r²SCAN run on the Σ83 (119)[1-10] symmetric tilt grain boundary in rock-salt MgO finished: nearest-neighbour Mg–Mg distance = 2.74 Å, smallest Mg-O interatomic separation = 1.80 Å, nearest-neighbour O–O distance = 2.83 Å